With r2SCAN meta-GGA, we obtain for ScNbNi₁₄ in P4/mmm a Nb NQCC (absolute value) of 7.63 MHz and a highest zero-field quadrupole resonance frequency of the Nb nuclei of 1.27 MHz. With r²SCAN+U, we obtain for HfVF₆ in C2/m a V NQCC (absolute value) of 0.019 MHz and a highest zero-field quadrupole resonance frequency of the V nuclei of 0.004 MHz. With r2SCAN meta-GGA, we obtain for Hf₄AuInN₂ in P6̄m2 a N NQCC (absolute value) of 0.271 MHz and a highest zero-field quadrupole resonance frequency of the N nuclei of 0.203 MHz. With r2SCAN meta-GGA, we obtain for Ba₃InRu₂O₉ in P6₃/mmc a Ru NQCC (absolute value) of 102 MHz and a highest zero-field quadrupole resonance frequency of the Ru nuclei of 30.5 MHz. Calculations on ordered Mg₀.₅Zn₀.₅ in Pnma with r2SCAN meta-GGA yield a Zn NQCC (absolute value) of 11.6 MHz and a highest zero-field quadrupole resonance frequency of the Zn nuclei of 3.40 MHz. Calculations on BaInGe₂S₆ in C2/c with r²SCAN+rVV10 yield an In NQCC (absolute value) of 82.0 MHz, a highest zero-field quadrupole resonance frequency of the In nuclei of 13.3 MHz, a zz component of the Ge electric-field-gradient tensor in its principal axis system of 5.53 ×10²¹ V/m², an EFG asymmetry (Ge) of 0.10, a Ge NQCC (absolute value) of 26.2 MHz and a highest zero-field quadrupole resonance frequency of the Ge nuclei of 4.36 MHz. Calculations on Zr₃Ir₂PtZn₃ in P6̄2m with r2SCAN meta-GGA yield a Zn NQCC (absolute value) of 4.94 MHz and a highest zero-field quadrupole resonance frequency of the Zn nuclei of 1.47 MHz. With r²SCAN+U, we obtain for K₃Fe(SO₄)₃ in R3̄ a S NQCC (absolute value) of 4.89 MHz and a highest zero-field quadrupole resonance frequency of the S nuclei of 2.78 MHz. With r2SCAN meta-GGA, we obtain for Nb₄SnC₂N in P6̄m2 a N NQCC (absolute value) of 0.248 MHz and a highest zero-field quadrupole resonance frequency of the N nuclei of 0.186 MHz. With r²SCAN+U+rVV10, we obtain for CsMnFeCl6 in P312 a Mn NQCC (absolute value) of 4.53 MHz, a highest zero-field quadrupole resonance frequency of the Mn nuclei of 1.36 MHz, a zz component of the Fe electric-field-gradient tensor in its principal axis system of -0.29 ×10²¹ V/m², an EFG asymmetry (Fe) of 0.00, a zz component of the Cl electric-field-gradient tensor in its principal axis system of 8.70 ×10²¹ V/m² and an EFG asymmetry (Cl) of 0.88. Calculations on Cu₂V₂O₇ in C2/c with r²SCAN+U yield a V NQCC (absolute value) of 6.33 MHz and a highest zero-field quadrupole resonance frequency of the V nuclei of 1.28 MHz. Calculations on CaPt₂ZnAl in I4̄m2 with r2SCAN meta-GGA yield a Zn NQCC (absolute value) of 3.50 MHz, a highest zero-field quadrupole resonance frequency of the Zn nuclei of 1.05 MHz, a zz component of the Al electric-field-gradient tensor in its principal axis system of -0.32 ×10²¹ V/m², an EFG asymmetry (Al) of 0.00, an Al NQCC (absolute value) of 1.14 MHz and a highest zero-field quadrupole resonance frequency of the Al nuclei of 0.343 MHz.